* one Cr atom on a free-standing octahedral (1T) HfS2 monolayer missing one S atom from the upper face and a nearest S atom from the lower face: HSE06+rVV10 on r2SCAN+rVV10 geometries (remark: the same calculation in r2SCAN+rVV10 missed its lab check) binding energy (at its deepest site, against the free atom, positive if bound) 2.61 eV, energy relative to the free atom (at the transition state for passing through) -0.88 eV, energy relative to an adatom on the pristine sheet (at its deepest site) -0.43 eV, energy relative to an adatom on the pristine sheet (at the transition state for passing through) 1.30 eV
* isolated Sn atom on unsupported graphene with a divacancy whose rim has 4 C sites occupied by N: rev-vdW-DF2 on r2SCAN+rVV10 geometries (remark: the same calculation in r2SCAN+rVV10 missed its lab check) binding energy (at its deepest site, against the free atom, positive if bound) 5.22 eV, energy relative to the free atom (at the transition state for passing through) -1.82 eV, energy relative to an adatom on the pristine sheet (at its deepest site) -4.75 eV, energy relative to an adatom on the pristine sheet (at the transition state for passing through) -1.35 eV
* copper [Fm-3m, cubic], substitutional Ti-P pair (both on Cu sites), separated by 4.45 Å, their lattice sites by 4.37 Å, 2 host atoms adjacent to both, 108-site supercell: DFT (r2SCAN) (remark: this method missed its lab check on indium's pairs in Cu and Ag) binding energy (positive if they attract) 0.018 eV
* one Bi atom on free-standing monolayer 1H-WS2 with two neighbouring empty S columns: RPBE on r2SCAN+rVV10 geometries (remark: the same calculation in r2SCAN+rVV10 missed its lab check; a lower state that displaces an atom of the sheet isn't counted) binding energy (at its deepest site, against the free atom, positive if bound) 1.93 eV, energy relative to an adatom on the pristine sheet (at its deepest site) -2.00 eV
* molybdenum [Im-3m, cubic], defect pair of aluminum and off-center fluorine, each replacing one molybdenum atom,, supercell of 108 sites, pair distance 3.33 Å, ideal sites 2.73 Å apart, 1 shared host neighbour, F with 5 neighbouring Mo: RPBE on rescaled r2SCAN geometries (remark: the same calculation in r2SCAN missed its lab check on indium's pairs in Cu and Ag; may include binding to the vacancy beside F; may not be converged with the k-mesh) binding energy (positive if they attract) 0.040 eV
* Al single atom + V_S(top) + V_S(bottom), same column, in free-standing 1H-TaS2 monolayer: r2SCAN+rVV10 on rev-vdW-DF2 geometries (remark: this method missed its lab check; noisy, as this method makes the sheet falsely magnetic) binding energy (at its deepest site, against the free atom, positive if bound) 3.93 eV, energy relative to the free atom (at the transition state for passing through) -1.78 eV, energy relative to an adatom on the pristine sheet (at its deepest site) -0.53 eV, energy relative to an adatom on the pristine sheet (at the transition state for passing through) 1.61 eV
* Ni single atom + V_Se(top) + V_Se(bottom), same column, in free-standing 1H-WSe2 monolayer: r2SCAN+rVV10 (remark: this method missed its lab check) binding energy (at its deepest site, against the free atom, positive if bound) 3.95 eV, energy relative to the free atom (at the transition state for passing through) -2.01 eV, energy relative to bulk Ni (at its deepest site) 0.90 eV, energy relative to bulk Ni (at the transition state for passing through) 2.83 eV, energy relative to an adatom on the pristine sheet (at its deepest site) -1.35 eV, energy relative to an adatom on the pristine sheet (at the transition state for passing through) 0.58 eV
* isolated Na atom on unsupported graphene with a divacancy whose rim has 4 C sites occupied by N: rev-vdW-DF2 on r2SCAN+rVV10 geometries (remark: the same calculation in r2SCAN+rVV10 missed its lab check) binding energy (at its deepest site, against the free atom, positive if bound) 3.29 eV, energy relative to the free atom (at the transition state for passing through) -2.28 eV, energy relative to an adatom on the pristine sheet (at its deepest site) -2.58 eV, energy relative to an adatom on the pristine sheet (at the transition state for passing through) -1.57 eV
* Rh [Fm-3m], Al-C pair (Al on Rh's site and interstitial C), 108-site supercell, 4.27 Å apart, sharing 1 host neighbour, C beside 6 Rh: PBEsol on rescaled r2SCAN geometries (remark: not checked against measurements) binding energy (positive if they attract) 0.042 eV
* Al [Fm-3m], F-H pair (F off-centre on a vacant Al site and interstitial H), 108-site supercell, 2.56 Å apart, sharing no host neighbours, F beside 3 Al, H beside 3 Al: DFT (r2SCAN) (remark: not checked against measurements; may include binding to the vacancy beside F; the interaction reaches far, so further shells and periodic images may matter) binding energy (positive if they attract) 0.468 eV
* single Li atom on freestanding pristine monolayer 1T-PtS2: HSE06+rVV10 on r2SCAN+rVV10 geometries (remark: the same calculation in r2SCAN+rVV10 missed its lab check) binding energy (at its deepest site, against the free atom, positive if bound) 2.10 eV, energy relative to the free atom (at the transition state for passing through) 0.48 eV
* one Mg atom on free-standing single-layer h-BN from which one hexagonal ring of six atoms is removed: RPBE on r2SCAN+rVV10 geometries (remark: the same calculation in r2SCAN+rVV10 missed its lab check) binding energy (at its deepest site, against the free atom, positive if bound) 3.25 eV, energy relative to an adatom on the pristine sheet (at its deepest site) -3.30 eV